DFT results

crystal, system, method, WF [eV]
rutile-type chromium(IV) oxide, "(100) surface, film 4.4 angstroms in thickness", LDA, 6.01